Computed values

With r²SCAN, we obtain for Te substituting for Bi in BaMg2Bi2 (P-3m1) (1 in 12) a unit cell dimension a of 4.887 angstrom, a unit-cell edge length c of 8.270 angstrom, an average bond length at the dopant site (4 nearest neighbors) of 3.007 angstrom and a per-atom volume change ΔV/V_0 of 0.129 %. Calculations on La2Mg17 (P63/mmc, #194) with LAK yield an average DOS within approximately ±0.4 eV of the Fermi level of 0.394 states/eV per atom. Calculations on the (110) surface of LaNiSi (I41md) (5.8 Å film) with r²SCAN yield a γ_surf of 1.2 J/m². With revPBE, we obtain for substitutional Sb on the Ni site (Sb_Ni) in Co2NiS4 (I41/amd, #141) (1 out of 4) an average DOS within approximately ±0.4 eV of the Fermi level of 0.475 states/eV per atom. Calculations on substitutional Cd on the Ga site (Cd_Ga) in Al5GaAs6 (P3m1, #156) (1 out of 4) with GGA-PBEsol yield a ΔE_sub of 1.1 eV. With GGA-PBEsol, we obtain for the neutral Fe self-interstitial (Fe_i) in Ga2FeTe4 (P-42m, #111) (28-atom supercell, referenced to the pure elements) (remark: not the ground state) a ΔE_f of 0.9 eV. Calculations on NiAs-type VP (10-10) (P63/mmc, #194) (13.4 Å thick film) with GGA-PBEsol yield a γ_surf of 1.9 J/m². Calculations on the (100) surface of LaMnSi (P4/nmm) (10.0 Å film) with GGA-PBEsol yield an average DOS within approximately ±0.2 eV of the Fermi level of 0.809 states/eV per atom, a spin polarization P close to the Fermi level of -16.94 % and a highest spin magnetic moment among all atomic sites of 2.047 Bohr magnetons. Calculations on In substituting for Sn in rock-salt SnSe (Fm-3m) (1 in 16) with PET-OMat-S (machine-learned potential) yield a ΔE_sub of 0.0 eV. Calculations on a neutral Si-on-Ru antisite (Si_Ru) in FeSi-type RuSi (P213, #198) (supercell size: 32 atoms, chemical potential limit: Si-rich) with DFT-LDA yield a ΔE_f of 0.6 eV. With GGA-PBEsol, we obtain for Heusler Co2MnSi (110) (Fm-3m, #225) (5.9 Å thick film) a work function φ of 4.9 eV. With DFT-LDA, we obtain for BaSrF4 (R-3m) a Hill shear modulus of 31.21 GPa, an E_Hill of 82.69 GPa, an elastic constant C11 of 118.4 GPa, an elastic constant C12 of 58.80 GPa and an elastic constant C13 of 57.76 GPa.